According to r²SCAN, Be₃ZnSe₄ in P4̄3m, cubic (at 4 GPa) has an a-axis length of 5.213 Å, a crystallographic density Dx of 4.786 g cm⁻³, a mean distance to the closest neighbouring atom of 2.241 Å, a min. Be–1NN distance of 2.223 Å, a longest Be–X distance (X = first-shell neighbor) of 2.223 Å and a volume change of -4.648 %.
According to r²SCAN, YSeF in P63mc has a crystallographic density Dx of 4.940 g cm⁻³, a mean distance to the closest neighbouring atom of 2.525 Å, an a-axis length of 4.008 Å, a c of 9.031 Å and a mean distance d_avg of the 3 nearest atoms from the Y site of 2.368 Å.
According to r²SCAN, MgCdZn₂S₄ in Amm2, orthorhombic (remark: doubtful) has a κl,avg (300 K) of 6.492 W/(m·K) and a lattice thermal conductivity (κxx + κyy + κzz)/3 at 300 K with one isotope per element of 6.650 W/(m·K).
According to DSH, SnPt₃S₆Se₂ in P3m1, trigonal has a theoretical minimum direct band gap of 1.404 eV.
At the PET-OMat-S+D3(BJ) (machine-learned potential) level, InGa₂AlO₆ in R3̄, rhombohedral shows a cell volume per atom of 11 Å³/atom.
According to r²SCAN+D3(BJ)-ATM, Ga₂Se₂S in Cm, monoclinic has a mh* (harmonic average over directions) of 0.590 m0 and a ΔH_mix relative to Ga₂S₃ (Cmc21) and Ga₂Se₃ (Cmc21) of 12.07 meV per atom.
According to AM05, TiWPtAl₃ in Amm2, orthorhombic has a theoretical band-gap energy of 0.0 eV.
According to PBEsol, HfGeO₄ in I4₁/amd, tetragonal has an electron band mass of 0.44 m0.
At the r²SCAN+D3(BJ) level, HfTi₂S₆ in P3̄1m, trigonal shows an a-axis length of 6.034 Å, a c of 5.760 Å, a crystallographic density Dx of 4.266 g cm⁻³ and a mean distance to the closest neighbouring atom of 2.441 Å.
According to PET-MAD-S 1.6 (machine-learned potential), Be₂Zn₃S₃Te₂ in R3m, rhombohedral has a heat of formation of -0.8 eV per atom.
At the LDA level, Au2Al2SeS3 in Cm shows a theoretical band-gap energy of 2.3 eV.
At the HSE06 level, KSeO₂F in P2₁/m, monoclinic (-0.8% uniaxial strain along [100]) shows an a-axis length of 4.499 Å, a lattice constant b of 6.123 Å, a c of 7.390 Å, a crystallographic density Dx of 2.904 g cm⁻³, a mean distance to the closest neighbouring atom of 1.923 Å and a min. Se–1NN distance of 1.634 Å.
At the CAM-B3LYP level, Cd4HgS5 in I-4m2 shows a theoretical minimum direct band gap of 4.189 eV.
According to rMS-RPBEl, CsRb3N6I2 in P4 (remark: doubtful) has a mh* (harmonic average over directions) of 4.502 m0.
According to rev-vdW-DF2, Al₂ZrTi in P4mm, tetragonal has an electronic DOS in a window of about ±0.2 eV centered on the Fermi energy of 0.857 states/eV per atom and a ⟨vF⟩ of 3.045 10⁵ m/s.
According to HSE06, Ta₂NbMoC₃ in R3m, rhombohedral has a heat of formation of -0.5 eV per atom.